Calculated properties

- 4H-SiC in P63mc, Ge on Si's site next to a vacancy of Si, on the quasi-cubic site of Si and the quasi-cubic site of Si, net spin 2 μB at charge -2 and 1 μB at charge -3: r²SCAN (remark: the spin is unsure; the pair isn't bound at some charges; this method missed its lab check) transition level above valence band (-2/-3) 2.37 eV, transition level below conduction band (-2/-3) 0.24 eV